* ordered InP0.4As0.2Sb0.4 (R3m), (11-20) face, 4.4 Å thick film: PBEsol calculated band gap 1.43 eV